Simulation summary

Within RPBE//r2SCAN+rVV10, the reaction CoCp(CO)2 → Co(C5H5)(CO)* + CO* (dissociative adsorption) on pristine Ir(111) surface (surface supercell of 1.02 nm²) (remark: not checked against measurements; other bonds change too) is found to have an energy of reaction, from isolated reactants to product of -2.17 eV.
Within r2SCAN+rVV10//rev-vdW-DF2, the reaction SiF* → F* + Si* on Si-terminated C54-TiSi2(111) (remark: not checked against measurements; the surface itself rearranges) is found to have a Δ_rE for separately adsorbed species of 0.09 eV.
Within r2SCAN+rVV10//rev-vdW-DF2, the step from cyclo[C(CHCH3)CCHCHCH]* and O* (initial state) to cyclo[C(CHCH2)CCHCHCH]* and OH* (final state) on the Ru(10-15) facet (remark: not checked against measurements) is found to have a Δ_rE for separately adsorbed species of -0.31 eV.
Within ωB97M-V//r2SCAN+rVV10, the reaction O-H* + Ru(cymene)(chd) → O-Ru(cymene)(chd·H)* (Ru(cymene)(chd) = (1,3-cyclohexadiene)(p-cymene)ruthenium) at a full inhibitor layer of (dimethylamino)trimethylsilane (bound by SiMe3(NMe2) + H* → SiC3H9* + C2H7N; 2.8 per nm²), less one molecule per cell, on a-SiO2 (4.1 OH/nm²) (supercell area of 1.45 nm²) (remark: not checked against measurements; one patch of a glass that a learned potential made; the slab has a lower form) is found to have a reaction energy to the adsorbed products, relative to the separated reactants of -0.40 eV.
Within r2SCAN+rVV10//rev-vdW-DF2, SiH2Cl* dissociation to SiH2* + Cl* at the (111) surface of molybdenum (remark: not checked against measurements) is found to have a Δ_rE for separately adsorbed species of -0.85 eV.
The reaction MoCl5 → MoCl4* + Cl* at a full inhibitor layer of isopropanol (bound by iPrOH → C3H7O* + ½ H2; 4.0 per nm²), less one molecule per cell, on bare W(110) (1.48 nm² cell) was studied in rev-vdW-DF2//r2SCAN+rVV10 (remark: not checked against measurements; its electronic state is in doubt; other bonds change too; the inhibitors move aside, over an unknown barrier), where its reaction energy to the adsorbed products, relative to the separated reactants equals -5.35 eV.
Within optB88-vdW//rev-vdW-DF2, the reaction Ti(CH3CH(CH3)O)4* → Ti(CH3CH(CH3)O)3* + CH3CH(CH3)O* on N/Ti-terminated TiN(100) (remark: this method puts whole depositions too far uphill) is found to have a Δ_rE for separately adsorbed species of 1.37 eV.
the reaction Ir(Me-amd)(CO)* → Ir(CO)* + Me-amd* on Si-terminated IrSi(011) (axes b < a < c) (Me-amd: N,N'-dimethylacetamidinate) was studied in rev-vdW-DF2 (remark: this method puts whole depositions too far uphill), where its Δ_rE for separately adsorbed species equals -0.07 eV.
SiHN(CH3)2* dissociation to SiN(CH3)2* + H* on Si-terminated PtSi(011) (cell axes ordered b < a < c) was studied in r2SCAN+rVV10//rev-vdW-DF2 (remark: not checked against measurements), where its Δ_rE for separately adsorbed species equals -0.13 eV.
Within RPBE//r2SCAN+rVV10, the etch step (*Si)2GeCl2 + Cl(g) → (*Si)GeCl3 + *Si• (Cl• breaking the Ge-Si back bond, from the Ge side; once the site has reacted with 1 Cl2) on 2×1-reconstructed Si0.5Ge0.5(100) surface, one Cl per dimer atom (initial first coordination shell of one Ge: Cl at 2.14, 2.24 Å and Si at 2.37, 2.46 Å, in-plane cell area 1.22 nm²) (remark: not checked against measurements; includes the strain of a crowded layer; its electronic state is in doubt; one random arrangement of the alloy; without the halogen atom's spin-orbit coupling) is found to have a minimum ΔE_rxn over the sites sampled (separated reactants → product) of -1.60 eV.
Within optB88-vdW//rev-vdW-DF2, the reaction Al(CH3)2ClF* + IrF5* → Ir(CH3)F5* + Al(CH3)ClF* on Al/Ir-terminated IrAl(110) (remark: this method puts whole depositions too far uphill) is found to have a Δ_rE for separately adsorbed species of 0.50 eV.
The reaction H* + H* → H2(g) (recombinative desorption) at the two atoms of one dimer (Si-H and Si-H) on hydrogen-terminated Si(001)-2×1 surface with one carbon atom just beneath the reaction site (surface supercell of 2.36 nm²) was studied in rev-vdW-DF2//r2SCAN+rVV10 (remark: not checked against measurements), where its reaction energy with products at infinite separation equals 2.01 eV, its reaction energy to the adsorbed products, before desorption equals 1.93 eV and its energy required to desorb the gaseous product equals 0.07 eV.
Within optB88-vdW//rev-vdW-DF2, the reaction Ni(iPr-dad)2* → Ni(CH3CH(CH3)NCHCHNC(CH3)CH3)(iPr-dad)* + H* on Ni/Si-terminated NiSi(111) precovered with 13.0 Si per nm² (1.54 nm² cell, iPr-dad: 1,4-diisopropyl-1,4-diazabutadiene) (remark: this method puts whole depositions too far uphill; the surface itself rearranges; the search may have missed a lower arrangement of the layer) is found to have a Δ_rE for separately adsorbed species of -1.81 eV.
Within optB88-vdW//rev-vdW-DF2, CNH2* ⟶ CNH* + H* at the Ni-terminated (100) facet of δ-phase Ni2Si (lattice constants b < a < c) (remark: not checked against measurements) is found to have a Δ_rE for separately adsorbed species of -0.23 eV.
the reaction Hf(NH3)I3* → Hf(NH2)(HI)I2* on Hf/N-terminated HfN(100) was studied in r2SCAN+rVV10//rev-vdW-DF2 (remark: this method puts whole depositions too far uphill; the program warned about an electronic state), where its Δ_rE for separately adsorbed species equals 0.93 eV.
Si3H8* → SiH3SiH2* + SiH3* on Si-terminated Mo3Si(110) was studied in RPBE//rev-vdW-DF2 (remark: not checked against measurements; an adsorbate has partly split), where its Δ_rE for separately adsorbed species equals -1.00 eV.
Within rev-vdW-DF2, the conversion of surface-bound Al(CH3)2 and RhF6 into surface-bound Al(CH3)2F and RhF5 on Rh(111) (remark: this method puts whole depositions too far uphill) is found to have a Δ_rE for separately adsorbed species of -2.58 eV.
the Co(0001) surface reaction AlH(N(CH3)3) → AlH + N(CH3)3 (all species adsorbed) was studied in optB88-vdW//rev-vdW-DF2 (remark: this method puts whole depositions too far uphill), where its Δ_rE for separately adsorbed species equals 0.24 eV.
NH3(a) → NH2(a) + H(a) on the Al-terminated (110) face of Al3Ti was studied in rev-vdW-DF2 (remark: not checked against measurements), where its Δ_rE for separately adsorbed species equals -0.39 eV.
Within RPBE//rev-vdW-DF2, breakdown of Al(CH3)2 already adsorbed on Al-terminated θ-CuAl2(001) into co-products Al(CH3)* and CH3* (remark: this method puts whole depositions too far uphill) is found to have a Δ_rE for separately adsorbed species of -0.34 eV.
Within HSE06-D3(BJ)//r2SCAN+rVV10, the reaction [C5H7O2]* + Hf(NMe2)4 → NMe2* + [C5H7O2]Hf(NMe2)3* (Hf(NMe2)4 = tetrakis(dimethylamido)hafnium) at a full inhibitor layer of acetylacetone (enol) (bound by Hacac + OH* → C5H7O2* + H2O; 2.8 per nm²) on Cu2O(100) with 5.6×10¹⁴ cm⁻² bridging OH (copper native oxide model) (supercell area of 1.43 nm²) (remark: not checked against measurements; a surface atom is drawn up, over an unknown barrier; in the adsorbed product the ligand only bridges to the surface) is found to have a reaction energy to the adsorbed products, relative to the separated reactants of 0.24 eV.
The reaction Ge2H6(g) → GeH3* + GeH3* (dissociative adsorption; the two halves go to facing atoms of two dimer rows) at whichever two nearby dimer atoms give the lowest path (bare Si and bare Si) on clean Si(001)-2x1 with its in-plane lattice constant changed by +1.5% (surface supercell of 2.44 nm²) was studied in rev-vdW-DF2//r2SCAN+rVV10 (remark: not checked against measurements; the path was followed in a higher electronic state), where its energy of reaction, from isolated reactants to product equals -1.97 eV.
Within r2SCAN+rVV10//rev-vdW-DF2, MoO(OH)N* dissociation to MoON* + OH* on β-Mo2N(001) (Mo/N termination) (remark: this method puts whole depositions too far uphill) is found to have a Δ_rE for separately adsorbed species of 0.73 eV.
SiBrCl2_ads → SiBrCl_ads + Cl_ads on silicon-terminated tetragonal MoSi2(112) was studied in r2SCAN+rVV10//rev-vdW-DF2 (remark: not checked against measurements), where its Δ_rE for separately adsorbed species equals -0.37 eV.